formula & space group & case & functional & remark & result \\
\hline
first intermediate in the aqueous cleavage of the Si-Si bond of SiH(OSiH3)2-SiH3 (a cluster model of silicon's native oxide) by water & - & 3 further explicit waters, in pure water, associative path; at this point: adduct & ωB97M-V/SMD//B3LYP-D4 & - & Si–Si(leaving group) Wiberg bond index 0.90; intrinsic atomic orbital (IAO) charge on the Si center 1.23 e; intrinsic atomic orbital (IAO) charge of the departing silicon 0.29 e \\
gaseous LaH(OMe)2 & - & name: hydridodimethoxolanthanum & B2GP-PLYP-D3(BJ)//ωB97X-D3(BJ) & not checked against measurements & vertical ionisation energy (VIE) 8.07 eV; adiabatic ionisation potential (AIP) for forming the rearranged cation 6.82 eV; EA_v 0.44 eV; adiabatic electron affinity (EA_a) 0.51 eV; vertical photodetachment energy of the anion 0.61 eV \\
the aqueous cleavage of the Si-N bond of Si(NH2)3-NHSiH3 (a cluster model of silicon nitride) by water (helped by acetic acid) & - & 3 further explicit waters, etchant at 1 mol/L, associative path & r2SCAN-D4/SMD//B3LYP-D4 & this method missed its lab check; ωB97M-V's Si-N barriers are far below those from measured etch rates & Gibbs free energy barrier at 25 °C (largest rise from the reactants or any preceding minimum) 25.6 kJ/mol; log10 k (Eyring, per bond, k in s⁻¹, 25 °C, 1 M etchant) 8.3 \\
Ta & #229 & Ag solute–vacancy exchange jump into a neighboring Ta site, migration path of 2.86 Å, initial-to-final site vector (0.5, 0.5, 0.5) in crystal coordinates & LAK + a wind-force scattering model & the same calculation in r2SCAN missed its lab check; the calculated sign isn't robust; its sign is often wrong in transition metals & electron-wind parameter K = ρZ_wind for I ∥ jump vector, counted negative when the wind drives the atom along the electron flow 15 μΩ cm \\